| Formula | Case | Theory | Remark | Result |
|---|---|---|---|---|
| a-Al2O3 (7.2 OH/nm²) | reaction O-H* + Ru(acac)2(CO)2 → O-Ru(acac)(CO)2* + Hacac (Ru(acac)2(CO)2 = bis(acetylacetonato)dicarbonylruthenium), 2.22 nm² periodic slab, gas held at 10 Pa | transition-state theory on r²SCAN+rVV10 | this method missed its lab check on sticking probabilities; one patch of a glass that a learned potential made; the slab has a lower form | Arrhenius activation energy at 250 °C, relative to the adsorbed state 1.71 eV; log10 of the prefactor of the reaction from the adsorbed state in s⁻¹ at 250 °C 14.1; lg(k/s⁻¹) for the reaction starting from the adsorbed state, 250 °C -2.3; log10 of the backward rate constant (s⁻¹) at 250 °C 5.6; log10 γ (γ = reaction probability per collision) at 250 °C -11.0 |
| disordered RuO2 layer on Ru(0001), with 3.8 OH per nm² (a model of ruthenium's native oxide), carrying the product of O-H* + MoO2Br2 → O-MoO2Br* + HBr | H2 adsorbed, 1.57 nm² periodic slab, gas held at 10 Pa | transition-state theory on r²SCAN+rVV10 | not checked against measurements; one patch of a glass that a learned potential made | base-10 logarithm of the equilibrium fractional coverage of the intact adsorbate at 250 °C, without reactions -7.5 |
| clean TiN(100) | reaction MoCl5 → MoCl4* + Cl* at a full inhibitor layer of acetone (bound by acetone → C3H5O* + ½ H2; 3.4 per nm²), 1.78 nm² periodic slab, gas held at 10 Pa | transition-state theory on r²SCAN+rVV10 | not checked against measurements; from a constrained structure, not a true saddle; with estimated vibrations | log10 of the backward rate constant (s⁻¹) at 400 °C 11.4; log10 γ (γ = reaction probability per collision) at 400 °C 0.0 |
| amorphous WO3 with 4.1 OH/nm² (model of the native oxide on W) | reaction C5H13O3Si* + H* → C5H14O3Si at a full inhibitor layer of trimethoxy(propyl)silane (bound by Si(nPr)(OMe)3 + H* → SiC5H13O2* + CH4O; 2.0 per nm²), 1.46 nm² surface unit cell | r²SCAN+rVV10 | one patch of a glass that a learned potential made; the reference surface relaxed to a lower form | q_B(reacting W, TS) from Bader charge analysis 3.12 e; q_B(reacting H, TS) from Bader charge analysis 0.65 e |
| W (110), bare | reaction MoCl5 → MoCl4* + Cl* at a full inhibitor layer of (3-aminopropyl)triethoxysilane (bound by APTES → SiC7H18NO2* + C2H5O*; 1.3 per nm²), less one molecule per cell,, 1.48 nm² periodic slab, gas held at 10 Pa | transition-state theory on optB88-vdW//r²SCAN+rVV10 | not checked against measurements; its electronic state is in doubt; with estimated vibrations | lg(k/s⁻¹) for the reaction starting from the adsorbed state, 400 °C 12.1 |
| methylated amorphous SiO2 (a model of SiOCH), with 2.8 Si-CH3 and 1.4 OH per nm² | reaction O-H* + Cu(hfac)2 → O-Cu(hfac)* + Hhfac (Cu(hfac)2 = bis(hexafluoroacetylacetonato)copper), 2.90 nm² cell, gas at 10 Pa | transition-state theory on HSE06-D3(BJ)//r²SCAN+rVV10 | r2SCAN+rVV10 missed its lab check on sticking probabilities; one patch of a glass that a learned potential made; the slab may have a lower form | log10 of the net turnover frequency in s⁻¹ at 150 °C, neglecting competing reactions -3.9; log10 of the net turnover frequency in s⁻¹ at 250 °C, neglecting competing reactions -3.6; log10 of the net turnover frequency in s⁻¹ at 350 °C, neglecting competing reactions -3.4; log10 of the net turnover frequency in s⁻¹ at 450 °C, neglecting competing reactions -3.2 |
| a-HfO2 (6.7 OH/nm²) | reaction SiMe2(C2H4CF3)(NMe2) → SiMe2(C2H4CF3)* + NMe2* (SiMe2(C2H4CF3)(NMe2) = (dimethylamino)dimethyl(3,3,3-trifluoropropyl)silane), 1.19 nm² surface unit cell | r²SCAN+rVV10 | this method missed its lab check on barriers; one patch of a glass that a learned potential made; other bonds change too; the saddle covers only part of the step | energy barrier with respect to the adsorbed state 0.87 eV; saddle-point energy relative to the isolated reactants -0.49 eV |
| Ru(0001), with a quarter layer of O in hcp hollows (2×2) | reaction Ru(EtCp)2 → C14H17Ru* + H* (by C-H scission, on the surface's metal atoms; Ru(EtCp)2 = bis(ethylcyclopentadienyl)ruthenium) at a full inhibitor layer of butanethiol (bound by BuSH → C4H9S* + ½ H2; 5.7 per nm²), less one molecule per cell,, 1.76 nm² cell, gas at 10 Pa | transition-state theory on rev-vdW-DF2//r²SCAN+rVV10 | not checked against measurements; an unconfirmed saddle; the reference layer relaxed to a lower form; with estimated vibrations | Arrhenius activation energy at 250 °C, relative to the adsorbed state 1.75 eV; lg(k/s⁻¹) for the reaction starting from the adsorbed state, 250 °C -2.8; log10 γ (γ = reaction probability per collision) at 250 °C -17.0 |
| Co (0001), bare | reaction C5H7O2* + H2O → Hacac + OH* at a full inhibitor layer of acetylacetone (enol) (bound by Hacac → C5H7O2* + ½ H2; 2.7 per nm²), 1.47 nm² surface unit cell | r²SCAN+rVV10 | - | d_TS(H–O) of the bond formed in the reaction 1.19 Å; O–H separation at the saddle point for the bond that breaks 1.23 Å; C-Co interatomic distance at the TS geometry (min. of 4 bonds broken in the reaction) 2.06 Å; longest of the 4 scissile C–Co bond lengths in the TS geometry 2.70 Å; O-Co interatomic distance at the TS geometry (min. of 5 bonds broken in the reaction) 2.05 Å; longest of the 5 scissile O–Co bond lengths in the TS geometry 2.77 Å |
| Co native oxide surface model: wurtzite CoO(0001), 5.7 OH/nm², all bridging | reaction O-H* + Ru(PhEt)(Et-chd) → O-Ru(PhEt)(Et-chd·H)* (Ru(PhEt)(Et-chd) = (1-ethyl-1,4-cyclohexadiene)(ethylbenzene)ruthenium), 1.40 nm² periodic slab, gas held at 10 Pa | transition-state theory on HSE06-D3(BJ)//r²SCAN+rVV10 | r2SCAN+rVV10 missed its lab check on sticking probabilities; a lower path may exist; crowded by its periodic images; with estimated vibrations | lg(k/s⁻¹) for the reaction starting from the adsorbed state, 250 °C -4.4 |
| amorphous Ta2O5 with 4.7 OH per nm², carrying the product of O-H* + RuCpEt(CO)2 → O-Ru(C5H5)(CO)2* + C2H6 | reaction Ru(C5H5)(CO)2* + H2 → RuH(C5H5)(CO)2* + H* (with that H on an atom that held the fragment, and then RuC7H6O2 leaves to the gas), 1.27 nm² cell, gas at 10 Pa | transition-state theory on rev-vdW-DF2//r²SCAN+rVV10 | not checked against measurements; one patch of a glass that a learned potential made; the slab has a lower form | Arrhenius activation energy at 250 °C, relative to the adsorbed state 1.27 eV; lg(k/s⁻¹) for the reaction starting from the adsorbed state, 250 °C -0.6; log10 of the backward rate constant (s⁻¹) at 250 °C -1.2; Arrhenius activation energy for desorption of the gaseous product at 250 °C 0.79 eV; lg(k_des/s⁻¹) for gaseous product desorption, T = 250 °C 11.1; log10 γ (γ = reaction probability per collision) at 250 °C -13.8 |
| Si(100)-(2×1), with one H on each dimer atom, carrying the product of Si-H* + Ru(C6H6)(chd) → Si-Ru(C6H6)(chd·H)* | H2 adsorbed, 1.18 nm² surface unit cell | transition-state theory on optB88-vdW//r²SCAN+rVV10 | not checked against measurements | Arrhenius activation energy for molecular desorption (250 °C) 0.02 eV; log10 of the rate constant for non-dissociative desorption in s⁻¹ at 150 °C 12.1; log10 of the rate constant for non-dissociative desorption in s⁻¹ at 250 °C 12.2; log10 of the rate constant for non-dissociative desorption in s⁻¹ at 350 °C 12.2; log10 of the rate constant for non-dissociative desorption in s⁻¹ at 450 °C 12.2 |